Calculated properties

[r2SCAN] corundum (Al₂O₃), point defect Cuᵢ, charge +1: Cu–O interatomic distance (6 closest O neighbours) = 2.06 Å, Cu–Al interatomic distance (2 closest Al neighbours) = 2.18 Å
[PBEsol] cubic In₂O₃, point defect Cu_In, S6-symmetric In site, neutral, 2 unpaired electrons: Cu–O interatomic distance (6 closest O neighbours) = 2.06 Å, longitudinal force constant Φ_L(Cu–O) for the 6 O atoms nearest to Cu = 1.9 eV/Å²